Computed values

At the transition-state theory on rev-vdW-DF2//r2SCAN+rVV10 level, the reaction OH* + OctSH → C8H17S* + H2O (OctSH = 1-octanethiol) on amorphous HfO2 with 6.7 OH/nm² (2.39 nm² slab cell, gas phase at 10 Pa) (remark: this method missed its lab check on sticking probabilities; a lower path may exist; one patch of a glass that a learned potential made) shows a log10 of the net rate per site in s⁻¹, ignoring competing reactions (150 °C) of 0.8, a log10 of the net rate per site in s⁻¹, ignoring competing reactions (250 °C) of 0.8, a log10 of the net rate per site in s⁻¹, ignoring competing reactions (350 °C) of 0.8 and a log10 of the net rate per site in s⁻¹, ignoring competing reactions (450 °C) of 0.7.